## half-Heusler ZrPdPb (F-43m)
DFT (PBEsol) results
remark: doubtful
ε_∞ (isotropic average): 22.24
long-wavelength refractive index n_∞ averaged over polarisation directions: 4.716

## AgSc2AlO5 (P3m1)
AK13 results
remark: doubtful
ε_∞ (isotropic average): 4.399
long-wavelength refractive index n_∞ averaged over polarisation directions: 2.097